Simulation summary

With DFT (r2SCAN), we obtain for ZrVSb (I4/mmm) a density ρ of 7.490 g/cc, an average nearest-neighbor distance ⟨dNN⟩ of 2.800 angstrom, an a-axis length of 4.027 angstrom, a c of 14.43 angstrom and an average Sb-site bond length (9 nearest neighbors) of 2.838 angstrom.
With rVV10, we obtain for La4Pd2Zn2BC (I4/mmm) (uniaxial strain ε = +2.4% along [100]) a density of electronic states g(E) within roughly 0.2 eV on either side of the Fermi level of 0.671 states/eV per atom.
With MS0, we obtain for BaAl2Po4 (I422) a harmonic average of the effective mass of holes over crystal directions of 0.251 m0.
Calculations on Ca2Si3O8 (C2/m) (at the lattice parameters of Ca2Ge3O8) with HSE06+BSE yield a 589 nm refractive index with excitonic contributions included of 1.844.
Calculations on Lu2IrNi3 (R-3m) with hybrid DFT (HSE06) yield a V/N of 15.2 Å³/atom.
With PET-MAD-S 1.6 (machine-learned potential), we obtain for Sr2ZnAl6 (C2/m) (remark: without LO-TO splitting) a highest optical phonon frequency at Γ of 335 1/cm.
With DFT (PBEsol), we obtain for Zr2Si2TeSe (P4mm) (biaxial ε∥ = +1%, (110) plane) (remark: without LO-TO splitting) a highest optical phonon frequency at Γ of 334 1/cm.
Calculations on Mo2RhCo (Pmmm) (+1.2% uniaxial strain along [001]) with DFT (PBEsol) (remark: without LO-TO splitting) yield a highest optical phonon frequency at Γ of 231 1/cm.
Calculations on NiAgIn4 (P4/mmm) with PET-OMat-S (machine-learned potential) yield a V/N of 22.5 Å³/atom.
Calculations on C54 TiGe2 (Fddd) (-2% biaxial strain in the (100) plane) with PET-OMat-S (machine-learned potential) yield an energy relative to the unstrained structure of 12.05 meV per atom and an avg. in-plane stress (+ = tension) of -6.152 GPa.
Calculations on CsIrO2 (P-3m1) with DFT (r2SCAN) (remark: doubtful) yield a harmonic average of the effective mass of holes over crystal directions of 1.528 m0.
With DFT (r2SCAN), we obtain for LaScOTe2 (P4/nmm) a formation enthalpy of -2.32 eV/atom.
With DFT (r2SCAN), we obtain for CdSnPAs (I212121) a V/N of 26.9 Å³/atom.
Calculations on NaLiZnPbSe4 (Pc) with hybrid DFT (HSE06) yield a theoretical band gap of 1.65 eV.
Calculations on VMoP2 (Pmm2) (superlattice period 3 + 3) with DFT (PBEsol) yield a density of electronic states g(E) within roughly 0.4 eV on either side of the Fermi level of 0.490 states/eV per atom.
With SG4, we obtain for TiPd5Zn (P4/mmm) a V/N of 15.2 Å³/atom.
Calculations on Mn3Mg2STe4 (R3m) with r2SCAN+rVV10 (remark: not the ground state; doubtful: it includes the strain energy of another functional's geometry) yield a formation enthalpy of -0.80 eV/atom.
With rVV10, we obtain for Zr4Se3S5 (Cm) (at the lattice parameters of Nb4Se3S5) an average nearest-neighbor distance ⟨dNN⟩ of 2.560 angstrom and an average Zr-site bond length (6 nearest neighbors) of 2.584 angstrom.
Calculations on Mo4GaC2As (P-6m2) with DFT-LDA (remark: doubtful: it includes the strain energy of another functional's geometry) yield a formation enthalpy of -0.16 eV/atom.
With DFT (PBEsol), we obtain for W5TaAl2 (P-4m2) a density of electronic states g(E) within roughly 0.2 eV on either side of the Fermi level of 0.302 states/eV per atom, a G_Hill of 143.5 GPa, an E_Hill of 362.5 GPa, a second-order elastic constant C11 of 513.5 GPa, a second-order elastic constant C12 of 127.0 GPa and a second-order elastic constant C13 of 130.3 GPa.
Calculations on CaOsRuO6 (P312) (on the lattice of SrOsRuO6) with DFT (r2SCAN) (remark: doubtful: the cells may be in different spin or electronic states, so their differences needn't come from the stated change; without LO-TO splitting) yield a highest optical phonon frequency at Γ of 622 1/cm.
Calculations on V7Ge (Pm-3) with DFT (PBEsol) yield a density of electronic states g(E) within roughly 0.2 eV on either side of the Fermi level of 0.925 states/eV per atom, a G_Hill of 88.89 GPa, an E_Hill of 231.9 GPa, a second-order elastic constant C11 of 312.9 GPa, a second-order elastic constant C12 of 140.0 GPa and a second-order elastic constant C44 of 90.57 GPa.
With PET-OMat-S (machine-learned potential), we obtain for Nb2Mo4RhPt (Pmmm) (remark: without LO-TO splitting) a highest optical phonon frequency at Γ of 326 1/cm.
With HSEsol, we obtain for CaYCu2Ge2 (P-3m1) (remark: without LO-TO splitting) a highest optical phonon frequency at Γ of 223 1/cm.